DFT results

DFT-LDA predicts that Zn2SSe (Cm) has a conduction-band effective mass of 0.13 mₑ.

DFT-LDA predicts that MgZn2O3 (C2/m) has a conduction-band effective mass of 0.25 mₑ.

DFT (PBE) predicts that BaSrTi2O6 (Pm) (+2.25% uniaxial strain along [010]) (remark: doubtful: the cells may differ in a second way, such as a distortion that only some of them made, so their differences needn't come from the stated change) has a conduction-band effective mass of 0.60 mₑ.

DFT (PBEsol) predicts that ScPb2NbO6 (Pmm2) (remark: doubtful) has a conduction-band effective mass of 0.90 mₑ.

DFT (PBEsol) predicts that HfZr3O8 (Cm) has a conduction-band effective mass of 2.38 mₑ.

DFT (PBEsol) predicts that 24R-zinc sulfide has a conduction-band effective mass of 0.17 mₑ. Experiment gives ZnS (phase not stated) an electron mass of 0.28 m_e (at Γ).

DFT (PBEsol) predicts that GeSn2N4 (P21/m) (+1.8% shear strain between [100] and [010]) has a conduction-band effective mass of 0.13 mₑ.

r2SCAN meta-GGA predicts that AuNaTe4 (P2/c) has a conduction-band effective mass of 0.36 mₑ.

DFT (PBEsol) gives Mg2Zn2S3Se (P3m1) (+2.4% biaxial strain in the (10-10) plane, other dimensions held) a conduction-band effective mass of 0.18 mₑ.

DFT-LDA predicts that MnS (R-3m) (+2.4% biaxial strain in the (0001) plane) has a conduction-band effective mass of 0.82 mₑ.

r2SCAN meta-GGA predicts that BaPbSn2O6 (Amm2) has a conduction-band effective mass of 0.25 mₑ.

r2SCAN meta-GGA predicts that a two-dimensional (2D) nanosheet of GeSb2S2Te2 (+0.8% biaxial strain in its plane) has a conduction-band effective mass of 0.13 mₑ.